Q: What does r2SCAN+D3(BJ) give for AgSb2F12 in P-1 (-0.8% biaxial strain in the (001) plane)?
A: The longest center-to-vertex distance in the Ag coordination polyhedron is 2.132 Å and the relative change in the (001) interplanar spacing is 0.651 %.